Simulation summary

Interstitial C in alpha-AlF3 (R-3c) was studied in r²SCAN with HSE06 band edges (remark: a lower state may be missing; a further charge may be stable), where its q_min (lowest stable charge state) equals -2 e.
Si–C bond cleavage by aqueous HF2⁻ in the low-k organosilicate cluster model Si(OH)F2-CH3 (3 extra explicit H2O, [etchant] = 1 M, associative pathway) was studied in PBE0-D3(BJ)/SMD//B3LYP-D4 (remark: this method missed its lab check; the change with temperature is unreliable; B3LYP-D4 and ωB97M-V disagree, so the saddle may be misplaced), where its log10 of the pseudo-first-order Eyring rate constant per bond in s⁻¹ at 80 °C and 1 mol/L etchant equals -7.7.
Within PW6B95-D3(BJ)//ωB97X-D3(BJ), gaseous Mo(OSiH2OSiH2OH)(N(CH3)2)3 is found to have a relative energy of the triplet state (singlet taken as zero) of 21.0 kJ mol⁻¹.
polar orthorhombic (Pca21) HfO2 with Ti on 12.5% of the cation sites ((111) film at -2% biaxial strain, one quasi-random Hf28Ti4O64 cell, single domain, axis 1 the long one and 3 along the polarization as counted from fluorite) was studied in r²SCAN+rVV10 (remark: not checked against measurements), where its piezoelectric coefficient e33 equals -1.77 C/m2, its piezoelectric coefficient e31 equals -1.67 C/m2, its piezoelectric coefficient e32 equals -1.79 C/m2, its piezoelectric coefficient e15 equals -0.26 C/m2 and its piezoelectric coefficient e24 equals 0.81 C/m2.